Simulation summary

When the (110) face of ordered W0.5Mo0.5Si (space group P4mm) (d_slab = 13.4 Å) is calculated with r²SCAN+SOC, the density of states within about 0.2 eV of the Fermi energy is 0.419 states/eV per atom.

When Zr2Sn (space group P6_3/mmc) is calculated with LDA (remark: doubtful), the density of states within about 0.2 eV of the Fermi energy is 0.430 states/eV per atom.

We ran GGA-PBEsol on the (001) face of Ni4CuSe8 (space group F-43m) (d_slab = 9.9 Å) and found that its density of states within about 0.2 eV of the Fermi energy is 0.557 states/eV per atom.

We ran GGA-PBEsol on the (100) face of CaPdCuGa2 (space group I-4m2) (d_slab = 8.5 Å) (remark: doubtful) and found that its density of states within about 0.2 eV of the Fermi energy is 0.463 states/eV per atom.

When the (100) surface of Hf2WSi2 (space group P4/mbm) (16.5 Å film) is calculated with MS-PBEl, the density of states within about 0.2 eV of the Fermi energy is 0.571 states/eV per atom.

When the (110) surface of Cs2TaBr6 (space group Fm-3m) (11.3 Å film) is calculated with HSE (remark: doubtful: the cells may be in different spin or electronic states, so their differences needn't come from the stated change), the density of states within about 0.2 eV of the Fermi energy is 0.562 states/eV per atom.

When the (11-20) face of HfZrBiSb (space group P-3m1) (d_slab = 10.3 Å) is calculated with HSE, the density of states within about 0.2 eV of the Fermi energy is 0.478 states/eV per atom.

We ran SCAN+rVV10 on ordered Hf1.5Zr0.5Pd (space group P4mm) and found that its density of states within about 0.2 eV of the Fermi energy is 0.623 states/eV per atom.